PBE0-D3(BJ)/SMD//B3LYP-D4 gives HCl attack on Ga(OH)2(H2O)–OZn(OH)(H2O)2 with rupture of the Ga–O bond in aqueous solution (molecular model of indium, gallium, zinc or tin oxides such as IGZO or ITO) (via initial addition of the incoming ligand to the metal, 1 M etchant as a preformed complex, 3 added explicit waters) (remark: this method missed its lab check; the metal has fewer neighbors than in many solids, so may react far more easily than its film; the metal may hold too few waters; ωB97M-V's barriers on metals are below measured ones; forms with a further bridge, which can be much lower, were left out) a log10 of the Eyring rate per bond in s⁻¹ (25 °C, 1 mol/L of preassociated etchant) of 4.7. PBE0-D3(BJ)/SMD//B3LYP-D4 predicts that the combined attack of HF and H3O⁺ on a SiH(GeH3)2-OH cluster representing SiGe with Si–O bond rupture in aqueous medium (associative mechanism, 3 additional explicit waters, preformed etchant complex at 1 mol/L) (remark: this method missed its lab check; the change with temperature is unreliable) has a log10 of the Eyring rate per bond in s⁻¹ (80 °C, 1 mol/L of preassociated etchant) of 4.4. ωB97M-V/C-PCM//B3LYP-D4 predicts that HF2⁻-mediated Ge–O bond cleavage in Ge(GeH3)(OH)2–OGeH3 in water, a cluster model of germanium's native oxide (with 3 extra explicit water molecules and 1 M etchant, via an associative route) (remark: this method missed its lab check; the change with temperature is unreliable) has a log10 of the Eyring rate per bond in s⁻¹ (80 °C, 1 mol/L of etchant) of 5.0. r2SCAN-D4/SMD//B3LYP-D4 gives the aqueous cleavage of the Ti-N bond of Ti(OH)3-NHTi(OH)3 (a cluster model of the oxidised surface of a nitride of Ti) by water (helped by NH3) (1 M etchant, +3 explicit H2O, hydrolytic cleavage) (remark: this method missed its lab check; the change with temperature is unreliable; the metal has fewer neighbors than in many solids, so may react far more easily than its film; the metal may hold too few waters; ωB97M-V's barriers on metals are below measured ones; forms with a further bridge, which can be much lower, were left out) a log10 of the Eyring rate per bond in s⁻¹ (80 °C, 1 mol/L of etchant) of 11.3. ωB97M-V/C-PCM//B3LYP-D4 predicts that the aqueous cleavage of the Si-Si bond of Si(SiH3)(OH)2-SiH3 (a cluster model of silicon) by HF2⁻ (2 further explicit waters, etchant at 1 mol/L, associative path) (remark: this method missed its lab check; the change with temperature is unreliable) has a log10 of the Eyring rate per bond in s⁻¹ (80 °C, 1 mol/L of etchant) of 4.2. DLPNO-CCSD(T)/CBS//B3LYP-D4 plus ωB97M-V/SMD solvation predicts that the SiH(SiH3)2-SiH3 + HO2⁻ reaction in water (Si–Si bond oxidation, silicon cluster model) (1 additional explicit water molecule(s), etchant 1 mol/L, stepwise oxidation) (remark: this method missed its lab check; the change with temperature is unreliable; with so few waters the barrier may be far off) has a log10 of the Eyring rate per bond in s⁻¹ (80 °C, 1 mol/L of etchant) of 6.7. ωB97M-V/C-PCM//B3LYP-D4 predicts that OH⁻ attack with Si–N bond breaking at the Si(NH2)2-NH site of a Si(NH2)2NH(SiH2NH)3 ring cluster representing silicon nitride in aqueous medium (with 3 extra explicit water molecules and 1 M etchant, via an associative route) (remark: this method missed its lab check; the change with temperature is unreliable; ωB97M-V's Si-N barriers are far below those from measured etch rates) has a log10 of the Eyring rate per bond in s⁻¹ (80 °C, 1 mol/L of etchant) of -1.3. DLPNO-CCSD(T)/CBS//B3LYP-D4 plus ωB97M-V/SMD solvation gives the aqueous oxidation of the Si-H bond of Si(SiH3)(OH)2-H (a cluster model of silicon) by ClO⁻ (3 further explicit waters, etchant at 1 mol/L, multistep oxidation) (remark: this method missed its lab check; the change with temperature is unreliable; only the oxidant's O transfer was searched, and its Cl transfer may be much faster) a log10 of the Eyring rate per bond in s⁻¹ (80 °C, 1 mol/L of etchant) of 1.8.